PBE+D3(BJ) run on ordered W0.5Mo0.5Se2 (space group P-3m1), at the lattice parameters of WMoS4 finished: mean nearest-neighbor separation = 2.493 angstrom, average of the 3 shortest interatomic distances from the Se site = 2.493 angstrom